{"compound": "CaAuCuSi2", "space_group": "I-4m2", "system": "on the lattice of CaNiCuSi2", "method": "SCAN", "density of states N(E) averaged over approximately EF ± 0.2 eV [states/eV per atom]": 0.248}
{"compound": "MoRuRhPt", "space_group": "Pmmm", "method": "r2SCAN+SOC", "density of states N(E) averaged over approximately EF ± 0.2 eV [states/eV per atom]": 0.900, "Fermi-surface average of vF [10⁵ m/s]": 4.011}
{"compound": "Sr2GaGe", "space_group": "Amm2", "system": "on the lattice of Ca2GaGe", "method": "MN12-L", "density of states N(E) averaged over approximately EF ± 0.2 eV [states/eV per atom]": 0.412, "Fermi-surface average of vF [10⁵ m/s]": 3.005}
{"compound": "Rh2CuAl", "space_group": "P4mm", "method": "HISS", "density of states N(E) averaged over approximately EF ± 0.2 eV [states/eV per atom]": 0.402, "Fermi-surface average of vF [10⁵ m/s]": 6.133}
{"compound": "LaRu2Si2B", "space_group": "P4/mmm", "system": "on the lattice of LaRu2Al2B", "method": "PBEsol", "density of states N(E) averaged over approximately EF ± 0.2 eV [states/eV per atom]": 0.453, "orientationally averaged unscreened plasma frequency [eV]": 3.837, "in-plane Drude plasma frequency [eV]": 3.354, "c-axis Drude plasma frequency [eV]": 4.654, "⟨ρλ⟩ (orientational average) [10⁻¹⁶ Ω m²]": 17.20, "product of resistivity and electron mean free path in the ab plane [10⁻¹⁶ Ω m²]": 21.10}
{"compound": "V2Ga3", "space_group": "C2/m", "system": "on the lattice of V2Al3", "method": "HSE12", "density of states N(E) averaged over approximately EF ± 0.2 eV [states/eV per atom]": 0.212}
{"compound": "ZnCuAl", "space_group": "Ama2", "method": "PBEsol", "density of states N(E) averaged over approximately EF ± 0.2 eV [states/eV per atom]": 0.155, "orientationally averaged unscreened plasma frequency [eV]": 4.650, "⟨ρλ⟩ (orientational average) [10⁻¹⁶ Ω m²]": 20.99}
{"compound": "bcc vanadium", "system": "-1.5% uniaxial strain along [111]", "method": "r2SCAN+rVV10", "remark": "doubtful: the average over energy may be far from the value at the Fermi level itself, and can even change the other way", "density of states N(E) averaged over approximately EF ± 0.2 eV [states/eV per atom]": 1.666}
{"compound": "zirconium monogermanide", "space_group": "Fm-3m", "method": "SCAN", "density of states N(E) averaged over approximately EF ± 0.2 eV [states/eV per atom]": 0.229, "Fermi-surface average of vF [10⁵ m/s]": 4.844}
{"compound": "MgLaAgSi2", "space_group": "I-4m2", "method": "r2SCAN+rVV10", "density of states N(E) averaged over approximately EF ± 0.2 eV [states/eV per atom]": 0.414}
{"compound": "Mg3Al", "space_group": "Fm-3m", "method": "PBEsol", "density of states N(E) averaged over approximately EF ± 0.2 eV [states/eV per atom]": 0.392, "Fermi-surface average of vF [10⁵ m/s]": 11.41}
{"compound": "TaPt2SSe5", "space_group": "P3m1", "system": "+1.6% biaxial strain in the (0001) plane, other dimensions held", "method": "rVV10", "density of states N(E) averaged over approximately EF ± 0.2 eV [states/eV per atom]": 0.315, "strain-induced change in total energy [meV/atom]": 6.337, "mean in-plane normal stress in the tension-positive convention [GPa]": 2.710}
{"compound": "YCu2Al3", "space_group": "P6/mmm", "method": "PBEsol", "density of states N(E) averaged over approximately EF ± 0.2 eV [states/eV per atom]": 0.262, "Voigt–Reuss–Hill shear modulus [GPa]": 74.34, "aggregate Young's modulus Y (VRH) [GPa]": 181.2, "elastic constant C11 [GPa]": 190.4, "elastic constant C12 [GPa]": 55.66, "elastic constant C13 [GPa]": 64.57}
{"compound": "ZrVP", "space_group": "I4/mmm", "method": "MGGAC", "density of states N(E) averaged over approximately EF ± 0.2 eV [states/eV per atom]": 0.505}
{"compound": "V5Pt", "space_group": "Cmmm", "method": "r2SCAN+SOC", "density of states N(E) averaged over approximately EF ± 0.2 eV [states/eV per atom]": 0.802}
{"compound": "Sn7Ge", "space_group": "Cm", "system": "at 6 GPa", "method": "PBEsol", "density of states N(E) averaged over approximately EF ± 0.2 eV [states/eV per atom]": 0.077}